crystal & symmetry & theory & result \\
\hline
FeCo₃Cd₄ & P4/mmm & PBEsol & average DOS within approximately ±0.2 eV of the Fermi level 1.605 states/eV per atom; electron spin polarization in an energy window around E_F -80.02 %; maximum atom-resolved spin moment 2.594 μB \\
Sc₆MgZnO₂ & Fm3̄m & PET-OMat-S (machine-learned potential) & mean atomic volume 17 Å3/atom \\
orthorhombic AgCNS & Pnnm & HSE06+BSE & refractive index n at 589 nm with electron-hole interaction 2.146 \\
TiCr₂AlC₂ & P6₃/mmc & PBEsol+SOC & average DOS within approximately ±0.4 eV of the Fermi level 0.696 states/eV per atom; maximum atom-resolved spin moment 0.995 μB; maximum magnitude of the site-projected orbital moment 0.005 μB \\